1. m-HfO$_{2}$, neutral missing oxygen atom (4-fold site), 24 atoms per supercell: GGA-PBE mean outward displacement of first-shell atoms from the defect site -0.004 angstrom, largest displacement magnitude among host-lattice atoms 0.056 angstrom